DFT results

## HfLaNO2 in Pmma, at 6 GPa
r2SCAN results
V/N: 13.6 Å^3/atom

## Sn2Si5 in Imma
PBE results
D(E) averaged from about 0.4 eV below to about 0.4 eV above EF: 0.196 states/eV per atom

## Ba-122 (Ba122), +2% uniaxial strain along [110]
PBE results
remark: doubtful
D(E) averaged from about 0.2 eV below to about 0.2 eV above EF: 0.611 states/eV per atom
strain energy: 2.871 meV per atom
axial stress under uniaxial loading (tensile positive): 2.405 GPa

## Ga2PSb in R3m
PBEsol results
density: 5.020 g cm⁻³
average distance from each atom to its closest neighbor: 2.431 Å
cell parameter a: 4.082 Å
c-axis length: 20.09 Å
avg. NN distance at the P site (4 neighbors): 2.430 Å

## Zr3W2Si3 in P63/mcm, +1.8% shear strain between [11-20] and [1-100]
PET-OMat-S (machine-learned potential) results
strain energy: 1.497 meV per atom
shearing stress (τ): 1.558 GPa

## Al4Ir2Ru2Mo in P3m1
r2SCAN results
cell parameter a: 4.086 Å
c-axis length: 10.49 Å
density: 8.659 g cm⁻³
average distance from each atom to its closest neighbor: 2.489 Å
shortest Mo nearest-neighbour distance: 2.493 Å
longest Mo–neighbour distance in the first coordination sphere: 2.670 Å

## Sr2Cr3O8 in C2/m
PBE+U results
maximum local spin moment: 2.230 μB

## titanium monosilicide in Cmmm
PBEsol results
D(E) averaged from about 0.2 eV below to about 0.2 eV above EF: 0.539 states/eV per atom
mean Fermi velocity ⟨vF⟩: 4.411 10⁵ m/s